{"compound": "Ca2SiO4", "space_group": "P-3m1", "method": "r2SCAN meta-GGA", "ΔEf [eV atom⁻¹]": -3.2, "experiment": "Ca2SiO4 (orthorhombic): formation enthalpy -2318 kJ/mol, or -3.432 eV/atom"}
{"compound": "LaYPt8B2", "space_group": "P6/mmm", "method": "r2SCAN meta-GGA", "ΔEf [eV atom⁻¹]": -0.9}